Simulation summary

ZnAgPS4 (space group Pna21, #33), (010) slab, terminated by ZnS over S
functional: r2SCAN meta-GGA
filled surface states above valence top: 0.30 eV
tensile surface stress averaged over directions: 0.3 N/m

KNH2 (space group P21/m), (111) surface, ending in H over N
functional: r²SCAN+rVV10
surface energy: 0.21 J/m²

ordered Mg0.5Cd0.5Se (space group P3m1, #156), Al_Mg
functional: r²SCAN+rVV10 with HSE06 band edges
transition level above valence band (+1/0): 2.33 eV
transition level below conduction band (+1/0): 0.04 eV

Ru2Sc (space group P63/mmc, #194), (10-11) slab, terminated by Ru over ScRu
functional: r2SCAN meta-GGA
work function: 3.64 eV

zinc-blende gallium arsenide, nearest-neighbor Mg_Ga–Sn_Ga pair
functional: HSE06 hybrid DFT
binding energy (positive if they attract) (Fermi level at the valence band's top): 0.28 eV
binding energy (positive if they attract) (Fermi level at mid-gap): 0.28 eV
binding energy (positive if they attract) (Fermi level at the conduction band's bottom): 0.28 eV
binding energy (positive if they attract) (between neutral defects): 1.63 eV

Ca6K2Si4O15 (space group P2/c, #13), K_Ca, on the 2e position, fractional coordinates 0, 0.7, 0.25
functional: HSE06 hybrid DFT
remark: further charges may be stable
transition level above valence band (0/-1): 0.65 eV
transition level below conduction band (0/-1): 6.01 eV

ordered Mg0.75Zn0.25Te (space group P-43m, #215), Zn_Mg, in the growth regime where the defect forms most readily
functional: r²SCAN+rVV10 with HSE06 band edges
formation energy with Fermi level in mid gap: 0.06 eV

Y5LaSb6 (space group C2/m, #12), (10-1) slab, terminated by Y5LaSb6 over Y5LaSb6
functional: r²SCAN+rVV10
work function: 4.06 eV

AlCuSeS (space group Cc, #9), (110) slab, terminated by S over Al, S and Al and, on the other side, terminated by Cu over Se
functional: r2SCAN meta-GGA
mean surface energy: 0.56 J/m²
mean tensile surface stress averaged over directions: -0.2 N/m

Zn3P2S8 (space group P-4n2, #118), N_S, Wyckoff 8i, at 0.02 0.75 0.86 in direct coordinates
functional: r²SCAN with HSE06 band edges
remark: further charges may be stable
emission width at 300 K (electron capture at charge 0): 0.51 eV

Pd2NiTe6 (space group P-31m, #162)
functional: r²SCAN+rVV10
exfoliation energy: 37.8 meV/Å²
exfoliation energy: 174 meV/atom
layer ionisation energy: 4.59 eV

MoSe1.767Te0.233 (space group P63/mmc), random alloy
functional: HSE06 hybrid DFT
calculated band gap: 1.38 eV